Simulation summary

- TaN [P-62m], cleavage on the (10-11) plane, ε-phase structure, cut between atomic planes 0.53 Å apart, with N outermost on both sides: r²SCAN (remark: r2SCAN probably overstates the clean faces' magnetism) decohesion stress at 0.15 Å opening without atomic relaxation 30.9 GPa, decohesion stress at 0.3 Å opening without atomic relaxation 45.3 GPa, decohesion stress at 0.45 Å opening without atomic relaxation 49.3 GPa, decohesion stress at 0.6 Å opening without atomic relaxation 47.3 GPa, decohesion stress at 0.8 Å opening without atomic relaxation 40.2 GPa, decohesion stress at 1.05 Å opening without atomic relaxation 29.3 GPa
- amorphous ternary oxide containing indium and zinc in a mole ratio of 2 to 1, In atom (bonded to 6 O; 3.75 Å from the defect) at an O vacancy holding one H (charge -1; as H on metal; the missing O was bonded to 3 In; nearest metals In at 1.7 Å, In at 2.3 Å, In at 2.5 Å, In at 3.0 Å and In at 3.0 Å): LAK on r2SCAN geometries (remark: such values missed their lab check, which had only other elements; a learned potential made the glass; the structure isn't a minimum in HSE06; it may ionize in a larger cell; metals trap two of the electrons, and in HSE06 such forms are almost never as stable as charge +1) nuclear quadrupole interaction constant C_Q(¹¹⁵In) 144 MHz
- Pt2Si [I4/mmm], free-standing 0.61 nm thick (112) film, 3 atomic layers: RPBE on rescaled r2SCAN geometries (remark: not checked against measurements) energy ΔE above the bulk crystalline phase (T = 0 K) 0.369 eV per atom, effective surface energy γ_eff at 0 K (excess energy per nominal area) 1.14 J m-2
- bare monoclinic-phase HfO2 (-111) substrate, C atom (bonded to 3 H and C; one of 2 alike) of intact adsorbed acetylacetone (enol), adsorbate coverage of 0.76 per nm²: PBEsol ΔSCF on r2SCAN+rVV10 geometries (remark: not checked against measurements; at best metastable, as a reacted form is lower) ΔBE(C 1s) relative to the C bonded to 3 H and C in gaseous acacH, average of 2 such atoms -1.08 eV
- clean GaAs(001)-(2×4)β2, reaction Si2H6(g) → SiH3* + SiH3* (dissociative adsorption) at the two atoms of one dimer (bare As and bare As), topmost dimer, cell area 2.55 nm²: rev-vdW-DF2//r2SCAN+rVV10 (remark: not checked against measurements) adsorption energy of the reactant before it reacts (negative values mean binding) -0.45 eV, reaction energy with the separated reactants as the zero of energy, to the product 0.78 eV
- the reaction SiBr2N(CH3)2* → N(CH3)2* + SiBr2* on Mo/Si-terminated tetragonal MoSi2(110): RPBE//rev-vdW-DF2 intrinsic activation energy of the surface step, from the adsorbed reactant 1.30 eV
- SiH3SiH2 adsorbed on a silicon-terminated NiSi2(111) slab precovered with 8.7 chlorine atoms per nm², surface cell area 1.15 nm²: rev-vdW-DF2 (remark: the surface itself rearranges; the layer rearranges into a higher form than its reference, and a lower one may exist) net charge of the adsorbed species by Bader analysis 0.26 e, change in work function due to adsorption -0.26 eV, highest harmonic wavenumber of the adsorbate 2195 cm^-1
- amorphous Zn2SiO4, reaction Si-O + H2 → Si-H + H-O of one molecule with one Si-O bond, mean over 3 typical bonds: rev-vdW-DF2 on r2SCAN+rVV10 geometries (remark: barely checked against measurements; a learned potential made the glass; probably about 0.2 eV too low, to judge by coupled cluster on molecules; the search is unsure in glasses with a metal; reducing the cations instead may be far more favourable; many such bonds gave no path; at some sites the attacked bond doesn't fully break; a higher saddle may lie on the way; at some sites a higher saddle may lie on the way) E_TS (vs. free gas + empty glass) 1.95 eV, E_TS − E(lowest state of the molecule beside the bond) 1.85 eV
- rutile (titanium dioxide), substitutional Mn on the Ti site, charge -2, spin 5/2, about D2h symmetry, nucleus: O with 2 Ti at 1.85 to 1.88 Å and 1 Mn at 2.11 Å, 2.11 Å from the atom with the most spin, mean of 4 alike: r2SCAN on HSE06 geometries (remark: in a test radical the isotropic part was over 25% off the all-electron value) a_iso(¹⁷O) -7.37 MHz, ¹⁷O anisotropic hfi parameter (A∥ − a)/2 -0.72 MHz
- ZrCl4 adsorption complex on clean Ru(10-10), undissociated, 1.09 molecules/nm²: r2SCAN+rVV10 shortest interfacial Zr-Ru bond, adsorbate Zr to substrate Ru 2.57 Å, shortest interfacial Cl-Ru bond, adsorbate Cl to substrate Ru 2.42 Å, largest Zr-Cl bond length change upon adsorption 0.230 Å
- cubic Mg3CdTe4 [P-43m, no. 215], substitutional Hf on the Mg site, atomically ordered alloy: r2SCAN+rVV10 shortest Hf–Te separation, defect charge +2 2.76 Å, off-centre displacement of the Hf atom at charge +2 0.01 Å, shortest Hf–Te separation, defect charge +1 2.80 Å, off-centre displacement of the Hf atom at charge +1 0.01 Å, shortest Hf–Te separation, defect charge -1 2.82 Å, off-centre displacement of the Hf atom at charge -1 0.41 Å
- additional rhodium atom in the amorphous Ta2O5 matrix, total cell charge +3, mean over cells of the lowest-energy site: r²SCAN (remark: this method missed its lab check; a learned potential made the glass) first-neighbour distance of the Rh atom 1.96 Å
- wurtzite aluminum nitride [P63mc, no. 186], substitutional Zr on the Al site neighboring substitutional Ti on the Al site, charge -1, spin 1/2, about Cs symmetry, nucleus: Zr with 5 N at 2.09 to 2.59 Å, part of the defect and with the most spin: HSE (remark: hardly checked against measurements for such a metal; the ground state is unsure; the orbital term is left out, and may be large; the isotropic part lacks core polarization) ⁹¹Zr anisotropic hyperfine coupling constant b (A∥ = a + 2b) 5.74 MHz
- cristobalite-like germanium diselenide [I-42d, no. 122], substitutional Ir on the Ge site: DD-RSH-CAM shortest Ir–Se separation, defect charge -3 2.37 Å, off-centre displacement of the Ir atom at charge -3 0.58 Å
- Ga2O3 with an amorphous structure, O atom (bonded to 3 Ga; 2.64 Å from the defect) at an O vacancy holding two H (charge 0; as two H on metals; the missing O was bonded to 3 Ga; nearest metals Ga at 1.7 Å, Ga at 2.1 Å, Ga at 2.9 Å, Ga at 3.2 Å and Ga at 3.5 Å): r²SCAN (remark: such values missed their lab check; a learned potential made the glass) nuclear quadrupole coupling constant C_Q of ¹⁷O 5.97 MHz, EFG tensor asymmetry 0.47
- α-cristobalite SiO2(101) with 4.9 single silanols per nm², band of the O-H stretch of hydrogen-bonded OH bonded to Si (2 modes per cell) at the reacting site before the step Hf-O-H* + AlMe3 → Hf-O-AlMe2* + CH4 (earlier: HfCl4 binds at O-H and loses Cl as HCl, then H2O replaces the grafted group's Cl with OH, releasing HCl (three times)), 1.6 nm² cell: r2SCAN+rVV10 (remark: not checked against measurements) IR intensity per cell from the dynamic dipole normal to the surface 450 km/mol